formula & space group & system & theory & result \\
\hline
HfV$_3$O$_8$ (hafnium vanadium oxide) & Pmmm, orthorhombic & Fe substitutional on vanadium (site 1 of 3), 1 out of 9 & PBEsol & density of states within about 0.4 eV of the Fermi energy 0.590 states/eV per atom; spin polarization near the Fermi level 55.36 %; total magnetic moment per cell 10.92 Bohr magnetons; maximum local spin moment 3.585 Bohr magnetons \\
Sc$_3$Te$_4$ (scandium telluride) & Pbam, orthorhombic & Br substitutional on Te (4-fold site), 1 out of 16 & OFR2 & density of states within about 0.4 eV of the Fermi energy 0.477 states/eV per atom \\
BaNi$_4$O$_8$ (barium nickel oxide) & R-3m, rhombohedral & - & OFR2 & density of states within about 0.4 eV of the Fermi energy 0.569 states/eV per atom; spin polarization near the Fermi level 70.10 %; maximum local spin moment 0.838 Bohr magnetons \\
TaW3Mo4 & Pmmm & - & r2SCAN+SOC & density of states within about 0.4 eV of the Fermi energy 0.430 states/eV per atom \\
Ba$_4$PdZn$_3$ intermetallic & Pmm2, orthorhombic & neutral Pd monovacancy, periodic cell with 32 atoms & HISS & density of states within about 0.4 eV of the Fermi energy 0.734 states/eV per atom \\
ZrTaIr$_6$ intermetallic & P4/mmm, tetragonal & neutral Zr-on-Ta antisite, periodic cell with 32 atoms & r2SCAN+SOC & density of states within about 0.4 eV of the Fermi energy 0.561 states/eV per atom \\
Ta2Mo2S3Se5 & P3m1 & neutral Se vacancy (site 1 of 5), 48-atom cell & r2SCAN+SOC & density of states within about 0.4 eV of the Fermi energy 0.394 states/eV per atom \\
AgNi$_5$Te$_8$ (silver nickel telluride) & I-4m2, tetragonal & - & LDA & density of states within about 0.4 eV of the Fermi energy 0.655 states/eV per atom \\
HfPt$_4$Se$_{10}$ (hafnium platinum selenide) & P-3m1, trigonal & - & r²SCAN & density of states within about 0.4 eV of the Fermi energy 0.165 states/eV per atom \\
Ti$_5$NiSb$_3$ (titanium nickel antimonide) & P6$_3$/mcm, hexagonal & Hf substitutional on Ti (8-fold site), 1 out of 20 & HSEsol & density of states within about 0.4 eV of the Fermi energy 0.446 states/eV per atom \\
Pd$_6$InSb (palladium indium antimonide) & P4/mmm, tetragonal & - & r²SCAN & density of states within about 0.4 eV of the Fermi energy 0.406 states/eV per atom \\
AuCu$_3$Al$_2$ intermetallic & C2/c, monoclinic & neutral Al-on-Cu antisite (next to 6 Al, 2 Au and 4 Cu), periodic cell with 48 atoms & PBEsol & density of states within about 0.4 eV of the Fermi energy 0.233 states/eV per atom \\